First-principles data

unmodified HfO₂(001) in the monoclinic phase, ordered monolayer of the alcohol C8H18O (R-OH → RO* + H*, R = octyl, H* on a surface anion) by BEEF-vdW on rev-vdW-DF2 geometries (remark: not checked against measurements; a small difference, which magnifies errors) → reaction energy per added molecule (on going from 2.53 to 3.79 per nm², negative if favourable) -1.7 eV
model native oxide of Mo: a-MoO₃, 4.1 OH nm⁻², inhibitor layer of ethanol (bound by EtOH + OH* → C2H5O* + H2O), 1.46 nm² surface unit cell by optB88-vdW//r²SCAN+rVV10 (remark: r2SCAN+rVV10 missed its lab check on layers' densities and losses; one patch of a glass that a learned potential made) → reaction energy per added molecule (from 0 to 0.7 per nm²) -0.41 eV, reaction energy per added molecule (from 0.7 to 1.4 per nm²) -0.23 eV, reaction energy per added molecule (from 1.4 to 2 per nm²) -0.13 eV, reaction energy per added molecule (from 2 to 2.7 per nm²) -0.11 eV, reaction energy per added molecule (from 2.7 to 3.4 per nm²) -0.16 eV, reaction energy per added molecule (from 3.4 to 4.1 per nm²) 0.28 eV
bare W(110), ordered monolayer of the phosphonic acid C11H25O4P (R-PO(OH)2 → RPO3H* + ½ H2, R = 11-hydroxyundecyl) by BEEF-vdW on rev-vdW-DF2 geometries (remark: not checked against measurements; a small difference, which magnifies errors) → reaction energy per added molecule (on going from 3.54 to 4.04 per nm², negative if favourable) -2.6 eV, reaction energy per added molecule (on going from 4.04 to 4.72 per nm², negative if favourable) -3.5 eV
clean Cu₂O(111), ordered monolayer of the thiol C8H18S (R-SH → RS* + H*, R = octyl, H* on a surface anion) by optB88-vdW on rev-vdW-DF2 geometries (remark: not checked against measurements; a non-stoichiometric surface may be more stable; a small difference, which magnifies errors; at one density or more, the molecules pull a cation off the surface, and may etch it; at one density or more, includes a rearrangement of the surface) → reaction energy per added molecule (on going from 3.23 to 4.84 per nm², negative if favourable) -2.6 eV
β-Si₃N₄(0001) surface with OH and NH densities of 6.0 and 6.0 nm⁻², respectively, inhibitor layer of butanal (bound by butanal + H* → C4H9O*), 1.50 nm² surface unit cell by optB88-vdW//r²SCAN+rVV10 (remark: r2SCAN+rVV10 missed its lab check on layers' densities and losses; the slab has a lower form; this layer may not form) → reaction energy per added molecule (from 0 to 0.7 per nm²) -0.87 eV, reaction energy per added molecule (from 0.7 to 1.3 per nm²) -0.90 eV, reaction energy per added molecule (from 1.3 to 2 per nm²) -0.94 eV, reaction energy per added molecule (from 2 to 2.7 per nm²) -0.74 eV, reaction energy per added molecule (from 2.7 to 3.3 per nm²) -0.62 eV, reaction energy per added molecule (from 3.3 to 4 per nm²) -0.52 eV
bare copper(111), inhibitor layer of benzaldehyde (bound by benzaldehyde → C7H5O* + ½ H2), 1.48 nm² surface unit cell by RPBE//r²SCAN+rVV10 (remark: r2SCAN+rVV10 missed its lab check on layers' densities and losses; this layer may not form) → reaction energy per added molecule (from 0 to 0.7 per nm²) 1.42 eV, reaction energy per added molecule (from 0.7 to 1.3 per nm²) 1.58 eV, reaction energy per added molecule (from 1.3 to 2 per nm²) 1.03 eV, reaction energy per added molecule (from 2 to 2.7 per nm²) 0.95 eV, reaction energy per added molecule (from 2.7 to 3.4 per nm²) 1.44 eV, reaction energy per added molecule (from 3.4 to 4 per nm²) 1.00 eV
amorphous SiO₂ surface bearing 4.1 OH groups per nm², inhibitor layer of butanethiol (bound by BuSH + OH* → C4H9S* + H2O), 1.45 nm² surface unit cell by rev-vdW-DF2//r²SCAN+rVV10 (remark: r2SCAN+rVV10 missed its lab check on layers' densities and losses; one patch of a glass that a learned potential made; the slab has a lower form; this layer may not form) → reaction energy per added molecule (from 0 to 0.7 per nm²) 0.19 eV, reaction energy per added molecule (from 0.7 to 1.4 per nm²) 0.30 eV, reaction energy per added molecule (from 1.4 to 2.1 per nm²) 0.23 eV, reaction energy per added molecule (from 2.1 to 2.8 per nm²) 0.21 eV
non-crystalline RuO₂ skin on Ru(0001) carrying 3.8 OH groups per nm² (native oxide of ruthenium, modelled), inhibitor layer of acetic acid (bound by AcOH + OH* → C2H3O2* + H2O), 1.57 nm² surface unit cell by rev-vdW-DF2//r²SCAN+rVV10 (remark: r2SCAN+rVV10 missed its lab check on layers' densities and losses; its electronic state is in doubt; one patch of a glass that a learned potential made; sensitive to the site) → reaction energy per added molecule (from 0 to 0.6 per nm²) -1.00 eV, reaction energy per added molecule (from 0.6 to 1.3 per nm²) -0.45 eV, reaction energy per added molecule (from 1.3 to 1.9 per nm²) -0.21 eV, reaction energy per added molecule (from 1.9 to 2.5 per nm²) -0.40 eV, reaction energy per added molecule (from 2.5 to 3.2 per nm²) -0.14 eV, reaction energy per added molecule (from 3.2 to 3.8 per nm²) -0.02 eV
bare molybdenum(110), inhibitor layer of chlorotrimethylsilane (bound by SiMe3Cl → SiC3H9* + Cl*), 1.54 nm² surface unit cell by rev-vdW-DF2//r²SCAN+rVV10 (remark: r2SCAN+rVV10 missed its lab check on layers' densities and losses; its electronic state is in doubt) → reaction energy per added molecule (from 0 to 0.7 per nm²) -2.37 eV, reaction energy per added molecule (from 0.7 to 1.3 per nm²) -2.49 eV, reaction energy per added molecule (from 1.3 to 2 per nm²) -2.27 eV, reaction energy per added molecule (from 2 to 2.6 per nm²) -0.91 eV
bare (0001) surface of α-Al₂O₃, ordered monolayer of the carboxylic acid C13H23F3O2 (R-COOH → RCOO* + H*, R = 12,12,12-trifluorododecyl, H* on a surface anion) by r²SCAN+rVV10 on rev-vdW-DF2 geometries (remark: not checked against measurements; a small difference, which magnifies errors) → reaction energy per added molecule (on going from 2.56 to 3.41 per nm², negative if favourable) -4.2 eV
amorphous TiO₂ surface bearing 4.1 OH groups per nm², inhibitor layer of (dimethylamino)trimethylsilane (bound by SiMe3(NMe2) + H* → SiC3H9* + C2H7N), 1.46 nm² surface unit cell by optB88-vdW//r²SCAN+rVV10 (remark: r2SCAN+rVV10 missed its lab check on layers' densities and losses; one patch of a glass that a learned potential made) → reaction energy per added molecule (from 0 to 0.7 per nm²) -1.32 eV, reaction energy per added molecule (from 0.7 to 1.4 per nm²) -1.02 eV, reaction energy per added molecule (from 1.4 to 2 per nm²) -1.19 eV, reaction energy per added molecule (from 2 to 2.7 per nm²) -1.00 eV, reaction energy per added molecule (from 2.7 to 3.4 per nm²) -1.09 eV
clean TiN(100), ordered monolayer of the thiol C6H6S (R-SH → RS* + ½ H2, R = phenyl) by rev-vdW-DF2 (remark: not checked against measurements; a small difference, which magnifies errors) → reaction energy per added molecule (on going from 3.20 to 3.74 per nm², negative if favourable) -1.1 eV, reaction energy per added molecule (on going from 3.74 to 4.48 per nm², negative if favourable) -0.4 eV
bare ruthenium(0001), inhibitor layer of 1,3-dimethylimidazol-2-ylidene (bound by IMe → C5H7N2* + ½ H2), 1.57 nm² surface unit cell by rev-vdW-DF2//r²SCAN+rVV10 (remark: r2SCAN+rVV10 missed its lab check on layers' densities and losses; its electronic state is in doubt) → reaction energy per added molecule (from 3.8 to 4.4 per nm²) 1.14 eV
clean (001) surface of C54-type TiSi₂, inhibitor layer of butanal (bound by butanal → C4H7O* + H*), 1.57 nm² surface unit cell by rev-vdW-DF2//r²SCAN+rVV10 (remark: r2SCAN+rVV10 missed its lab check on layers' densities and losses; its electronic state is in doubt; the slab has a lower form) → reaction energy per added molecule (from 0 to 0.6 per nm²) -1.87 eV, reaction energy per added molecule (from 0.6 to 1.3 per nm²) -2.13 eV
amorphous WO3 with 4.1 OH per nm² (a model of tungsten's native oxide), inhibitor layer of acetic acid (bound by AcOH + OH* → C2H3O2* + H2O), 1.46 nm² cell by HSE06-D3(BJ)//r²SCAN+rVV10 (remark: r2SCAN+rVV10 missed its lab check on layers' densities and losses; one patch of a glass that a learned potential made) → reaction energy per added molecule (from 0 to 0.7 per nm²) -0.12 eV, reaction energy per added molecule (from 0.7 to 1.4 per nm²) 0.01 eV, reaction energy per added molecule (from 1.4 to 2 per nm²) 0.06 eV, reaction energy per added molecule (from 2 to 2.7 per nm²) 0.04 eV